{"compound": "CdGaPS", "space_group": "Pca21", "method": "Slack's formula on r2SCAN's elastic constants", "phonon thermal conductivity at T = 300 K (Slack model) [W/(m·K)]": 2.7}